Simulation summary

[r2SCAN+rVV10] amorphous HfSiZrOx (Hf:Si:Zr = 46:36:18) (remark: a learned potential made the glass): Cahill-Pohl minimum thermal conductivity at room temperature = 0.91 W/mK, Cahill-Pohl minimum thermal conductivity at high temperature = 1.0 W/mK, speed of sound (longitudinal) = 4.83 km s⁻¹, shear sound velocity = 2.58 km s⁻¹
[r2SCAN+rVV10] a-Si0.73Al0.27O0.525N0.893 (remark: a learned potential made the glass): Cahill-Pohl minimum thermal conductivity at room temperature = 1.5 W/mK, Cahill-Pohl minimum thermal conductivity at high temperature = 2.2 W/mK, speed of sound (longitudinal) = 9.11 km s⁻¹, shear sound velocity = 5.19 km s⁻¹
[r2SCAN+rVV10] amorphous Ge31Ga11Se48Te10 (remark: a learned potential made the glass; its conductivities tend to be high): Cahill-Pohl minimum thermal conductivity at room temperature = 0.33 W/mK, Cahill-Pohl minimum thermal conductivity at high temperature = 0.33 W/mK, speed of sound (longitudinal) = 2.61 km s⁻¹, shear sound velocity = 1.46 km s⁻¹
[r2SCAN+rVV10] a-(Al2O3)0.504(SiO2)0.406(ZrO2)0.09 (remark: a learned potential made the glass): Cahill-Pohl minimum thermal conductivity at room temperature = 1.3 W/mK, Cahill-Pohl minimum thermal conductivity at high temperature = 1.7 W/mK, speed of sound (longitudinal) = 7.13 km s⁻¹, shear sound velocity = 4.06 km s⁻¹
[r2SCAN+rVV10] amorphous Hf38La33Si29 oxide (remark: a learned potential made the glass): Cahill-Pohl minimum thermal conductivity at room temperature = 0.81 W/mK, Cahill-Pohl minimum thermal conductivity at high temperature = 0.88 W/mK, speed of sound (longitudinal) = 4.55 km s⁻¹, shear sound velocity = 2.31 km s⁻¹
[r2SCAN+rVV10] a-Ag15Sb21Te56Se8 (remark: a learned potential made the glass; its conductivities tend to be high): Cahill-Pohl minimum thermal conductivity at room temperature = 0.27 W/mK, Cahill-Pohl minimum thermal conductivity at high temperature = 0.28 W/mK, speed of sound (longitudinal) = 2.46 km s⁻¹, shear sound velocity = 1.25 km s⁻¹
[r2SCAN+rVV10] amorphous Hf58Al25Ta17 oxide (remark: a learned potential made the glass): Cahill-Pohl minimum thermal conductivity at room temperature = 0.96 W/mK, Cahill-Pohl minimum thermal conductivity at high temperature = 1.1 W/mK, speed of sound (longitudinal) = 4.85 km s⁻¹, shear sound velocity = 2.63 km s⁻¹
[r2SCAN+rVV10] amorphous Hf52Si32La16 oxynitride with 20% N (remark: a learned potential made the glass): Cahill-Pohl minimum thermal conductivity at room temperature = 0.88 W/mK, Cahill-Pohl minimum thermal conductivity at high temperature = 0.98 W/mK, speed of sound (longitudinal) = 4.85 km s⁻¹, shear sound velocity = 2.52 km s⁻¹